First-principles data

DFT (PBEsol) gives monoclinic Ga$_{6}$P$_{2}$As$_{3}$Sb (space group #8) a cell length a of 17.38 Å, a unit cell dimension b of 4.005 Å, a lattice constant c of 8.019 Å, a mass per unit volume of 5.054 g/cm3, an average distance from each atom to its closest neighbor of 2.408 Å and a β (conventional cell) of 103.3 deg.